DFT results

According to r2SCAN, an O atom (bonded to 1 In, 1 Ga and 1 Zn; 3.78 Å from the defect) at interstitial H (charge +1; as a hydroxyl; nearest metals Ga at 2.4 Å, Zn at 2.5 Å, In at 2.7 Å, Ga at 2.8 Å and In at 3.1 Å) in amorphous InGaZnO4 (remark: not checked against measurements; a learned potential made the glass; without the cell's charged background, about 0.2 eV higher per unit of positive charge; with the core hole its sign may differ) has an initial-state O 1s core-level shift (CLS) from the mean O binding energy in the defect-free film of -0.10 eV and a ΔEB(O 1s, initial state) with respect to the same site in the defect-free cell of 0.05 eV.